First-principles data

Task: estimate the r2SCAN meta-GGA result for Ca2TaN3 (space group C2/m).
Answer: total magnetic moment per atom 0.0 μB/atom

Q: What does r2SCAN+rVV10 give for Fr₂NaInI₆ (space group No. 225)?
A: The total magnetic moment per atom is 0.0 μB/atom.

Task: estimate the r2SCAN meta-GGA result for Cs₂LiTbF₆ (space group No. 225) (remark: 4f moments left out).
Answer: total magnetic moment per atom 0.0 μB/atom

Q: What does phonons at Γ and the response to a field (r2SCAN+rVV10) give for pyrite-type MgSe₂ (temperature: 300, carriers: holes, doping: 19)?
A: The ε_static as supplied to AMSET is 9.9 and the effective polar optical phonon energy ħω_po is 37 meV.

Task: estimate the r2SCAN meta-GGA result for La₂FePdO₆ (space group No. 12) (remark: the magnetic order is undecided).
Answer: total magnetic moment per atom 0.4 μB/atom

Task: estimate the HSE06 hybrid DFT result for BiBO₃ (space group No. 9).
Answer: calculated electronic band gap 4.6 eV

Task: estimate the optB86b-vdW result for Cd₅Te₄I₂ (space group No. 164).
Answer: ΔHf -0.3 eV atom⁻¹

Q: What does r2SCAN+rVV10 give for AgGaTe₂ (space group No. 122) (gap: HSE06, wavelength: 589, thickness: 500)?
A: The calculated Kane energy at the minimum direct band gap is 3.41 eV.